KSrZr2F11 (Immm); r2SCAN; cell volume per atom: 16.1 Å³ per atom
BaY2Mo2O3N4 (I4/mmm); r²SCAN+rVV10; cell volume per atom: 13.0 Å³ per atom
Ba2LaF7 (P63/mmc); r2SCAN; cell volume per atom: 17.2 Å³ per atom
FePd3C (R-3m); r2SCAN; cell volume per atom: 13.8 Å³ per atom